{"compound": "polar orthorhombic (Pca21) ZrO2 with Sc on 12.5% of the cation sites and compensating vacancies on 3.12% of the O sites", "system": "film orientation (001), biaxial strain +2%, one Zr28Sc4O62 SQS, switching path: uniform, via tetragonal", "method": "DFT-LDA", "remark": "not checked against measurements; the polar phase is strongly distorted; probably an upper bound; the tetragonal structure is distorted", "polarisation switching barrier [meV per formula unit]": 13.0}
{"compound": "cation–anion codoped Pca2₁ HfO2 (La on 6.25% of cation sites, H on 3.12% of anion sites)", "system": "0 GPa, one Hf30La2O62H2 quasirandom supercell, spatially uniform +P to −P switching, cross-plane oxygen motion through Pbcm", "method": "r2SCAN meta-GGA", "remark": "not checked against measurements", "polarisation switching barrier [meV per formula unit]": 166.9, "ΔE between final and initial polarization states, E_final − E_initial, with dopants kept on their original sites [meV per formula unit]": -0.1, "½ΔP on switching, c-axis component [μC cm⁻²]": 67.8}
{"compound": "polar orthorhombic (Pca21) Hf0.5Zr0.5O2 with Sr on 6.25% of the cation sites and compensating vacancies on 3.12% of the O sites", "system": "0% biaxially strained (001) film, disorder represented by a single Hf15Zr15Sr2O62 SQS, concerted polarization flip via Pbcm as the oxygens pass between cations from one side of their plane to the other", "method": "DFT (PBEsol)", "remark": "not checked against measurements", "polarisation switching barrier [meV per formula unit]": 133.7, "ΔE between final and initial polarization states, E_final − E_initial, with dopants kept on their original sites [meV per formula unit]": 0.6, "½ΔP on switching, c-axis component [μC cm⁻²]": 62.6}
{"compound": "polar Pca2₁ Hf0.5Zr0.5O2 with cation-site fractions of 12.5% La and 6.25% Mo", "system": "0 GPa, one Hf13Zr13La4Mo2O64 quasirandom supercell, spatially uniform +P to −P switching, cross-plane oxygen motion through Pbcm", "method": "HSE06 on r2SCAN+rVV10 geometries", "remark": "not checked against measurements", "polarisation switching barrier [meV per formula unit]": 187.8}
{"compound": "wurtzite AlN with Be on 12.5% of the cation sites and Zr on 12.5% of the cation sites", "system": "stress-free, one quasi-random Al36Be6Zr6N48 cell, uniform polarization reversal through the layered hexagonal structure", "method": "DFT (PBEsol)", "remark": "not checked against measurements", "polarisation switching barrier [meV per formula unit]": 139.0, "ΔE between final and initial polarization states, E_final − E_initial, with dopants kept on their original sites [meV per formula unit]": -2.5, "½ΔP on switching, c-axis component [μC cm⁻²]": 119.8}
{"compound": "polar orthorhombic (Pca21) Hf0.5Zr0.5O2 with Lu on 6.25% of the cation sites and compensating vacancies on 1.56% of the O sites", "system": "(111) film at 0% biaxial strain, one quasi-random Hf15Zr15Lu2O63 cell, uniform polarization reversal through the tetragonal structure", "method": "r2SCAN+rVV10", "remark": "not checked against measurements; probably an upper bound", "polarisation switching barrier [meV per formula unit]": 47.7}
{"compound": "Li/Hf co-substituted wurtzite AlN with cation-site fractions of 2.08% Li and 4.17% Hf", "system": "zero external stress, single Al45Hf2LiN48 SQS cell, lowest-lying free (unconstrained) switching path found, 48-f.u. cell", "method": "DFT-LDA", "remark": "not checked against measurements", "polarisation switching barrier [meV per formula unit]": 82.5}
{"compound": "polar orthorhombic (Pca21) Hf0.5Zr0.5O2 with Sn on 6.25% of the cation sites", "system": "(001) film at -2% biaxial strain, one quasi-random Hf15Zr15Sn2O64 cell, uniform polarization reversal with the polar and spacer layers swapping roles", "method": "r2SCAN+rVV10", "remark": "not checked against measurements", "polarisation switching barrier [meV per formula unit]": 67.2, "ΔE between final and initial polarization states, E_final − E_initial, with dopants kept on their original sites [meV per formula unit]": 0.1, "½ΔP on switching, c-axis component [μC cm⁻²]": 59.4}
{"compound": "B/La co-substituted wurtzite AlN with cation-site fractions of 4.17% B and 4.17% La", "system": "zero external stress, single Al44B2La2N48 SQS cell, lowest-lying free (unconstrained) switching path found, 48-f.u. cell", "method": "DFT (PBEsol)", "remark": "not checked against measurements", "polarisation switching barrier [meV per formula unit]": 72.6}
{"compound": "polar Pca2₁ HfO2 with cation-site fractions of 6.25% La and 6.25% Nb", "system": "(001) film, in-plane biaxial strain 0%, a single quasi-random Hf28La2Nb2O64 configuration, best (lowest) unconstrained path found for reversing P in 32 f.u.", "method": "DFT-LDA", "remark": "not checked against measurements", "polarisation switching barrier [meV per formula unit]": 39.2}
{"compound": "polar Pca2₁ HfO2 with cation-site fractions of 3.12% Al and 3.12% P", "system": "0 GPa, one Hf30AlPO64 quasirandom supercell, spatially uniform +P to −P switching, cross-plane oxygen motion through Pbcm", "method": "DFT (PBEsol)", "remark": "not checked against measurements; a more distorted form of the stress-free polar phase is lower", "polarisation switching barrier [meV per formula unit]": 162.6, "ΔE between final and initial polarization states, E_final − E_initial, with dopants kept on their original sites [meV per formula unit]": -2.1, "½ΔP on switching, c-axis component [μC cm⁻²]": 76.8}
{"compound": "hexagonal wurtzite AlN with a cation-site Si fraction of 8.33% and an anion-site C fraction of 8.33%", "system": "zero stress, single Al44Si4C4N44 SQS, homogeneous polarization switching via the nonpolar h-BN-like phase", "method": "r2SCAN meta-GGA", "remark": "not checked against measurements", "polarisation switching barrier [meV per formula unit]": 282.6, "ΔE between final and initial polarization states, E_final − E_initial, with dopants kept on their original sites [meV per formula unit]": 17.1, "½ΔP on switching, c-axis component [μC cm⁻²]": 138.1}
{"compound": "polar orthorhombic (Pca21) HfO2 with Al on 6.25% of the cation sites and H on 3.12% of the anion sites", "system": "stress-free, one quasi-random Hf30Al2O62H2 cell, uniform polarization reversal through the tetragonal structure", "method": "r2SCAN meta-GGA", "remark": "not checked against measurements; the tetragonal structure is distorted", "polarisation switching barrier [meV per formula unit]": 67.7, "ΔE between final and initial polarization states, E_final − E_initial, with dopants kept on their original sites [meV per formula unit]": 36.0, "½ΔP on switching, c-axis component [μC cm⁻²]": 47.1}
{"compound": "Ti-alloyed polar Pca2₁ HfO2 with Ti on 6.25% of cation sites", "system": "film orientation (111), biaxial strain -2%, one Hf30Ti2O64 SQS, switching path: uniform, via tetragonal", "method": "HSE06 on r2SCAN+rVV10 geometries", "remark": "not checked against measurements", "polarisation switching barrier [meV per formula unit]": 46.5}
{"compound": "wurtzite Al0.75Sc0.25N with Si on 6.25% of the cation sites and compensating vacancies on 2.08% of the cation sites", "system": "(0001) film at 0% biaxial strain, one quasi-random Al32Sc12Si3N48 cell, lowest unconstrained path found for polarization reversal in 48 formula units", "method": "HSE06 on r2SCAN+rVV10 geometries", "remark": "not checked against measurements", "polarisation switching barrier [meV per formula unit]": 68.7}
{"compound": "polar orthorhombic (Pca21) ZrO2 with Er on 6.25% of the cation sites and compensating vacancies on 1.56% of the O sites", "system": "(111) film, in-plane biaxial strain -2%, a single quasi-random Zr30Er2O63 configuration, best (lowest) unconstrained path found for reversing P in 32 f.u.", "method": "HSE06 on r2SCAN+rVV10 geometries", "remark": "not checked against measurements", "polarisation switching barrier [meV per formula unit]": 21.8}